## hydroxyl-covered monoclinic HfO2(001) with 7.6 bridged OH groups per nm², band of the skeletal bend at Hf bonded to six O (mixed with the skeletal bend at Mo bonded to Cl and five O; Mo-O stretch of O bonded to two Hf and Mo; one mode per cell) at the reacting site after the step O-H* + MoO2Cl2 → O-MoO2Cl* + HCl, 1.1 nm² cell
GGA-PBEsol results
remark: such values missed their lab check in r2SCAN+rVV10; the product may have lower forms; less sure, as it couples to atoms that were held
harmonic wavenumber: 616 cm^-1

## alpha-cristobalite SiO2 (101) surface carrying 4.9 × 10¹⁴ single silanols/cm², band of the Hf-O stretch of O bonded to Hf and O (mixed with the bend of OH bonded to Hf and Si; 2 modes per cell) at the reacting site after the step O-HfCl3* + H2O2 → O-HfCl2(OOH)* + HCl (earlier: HfCl4 binds at O-H and loses Cl as HCl), 1.6 nm² cell
GGA-PBEsol results
remark: such values missed their lab check in r2SCAN+rVV10; the product may have lower forms; less sure, as it couples to atoms that were held
harmonic vibrational frequency (intensity-weighted average): 559 cm^-1

## silicon (100)-(2×1) surface with one NH2 group and one hydrogen atom per dimer and the groups lined up on one side of the row, band of the bend of SiH bonded to three Si (2 modes per cell) at the reacting site before the step N-H* + Hf(NEtMe)4 → N-Hf(NEtMe)3* + HNEtMe, 1.2 nm² cell
GGA-PBEsol results
harmonic vibrational frequency (intensity-weighted average): 582 cm^-1

## Ru(0001), with a quarter layer of O in hcp hollows (2×2), band of the antisymmetric Ru-O stretch of O bonded to Al and three Ru (one mode per cell) at the reacting site after the step AlMe3 → AlMe2* + Me*, 1.0 nm² cell
r²SCAN+rVV10 results
remark: such values missed their lab check in r2SCAN+rVV10; the product may have lower forms
harmonic wavenumber: 331 cm^-1
harmonic wavenumber with deuterium substituted for hydrogen: 329 cm^-1

## β-Si3N4(0001) with 6.0 NH2 and 6.0 NH per nm², band of the antisymmetric N-H stretch of weakly hydrogen-bonded NH2 bonded to Si (one mode per cell) at the reacting site after the step N-H* + Si(nPr)(OMe)3 → N-Si(nPr)(OMe)2* + MeOH, 1.5 nm² cell
GGA-PBEsol results
remark: such values missed their lab check in r2SCAN+rVV10; the product may have lower forms
harmonic wavenumber: 3502 cm^-1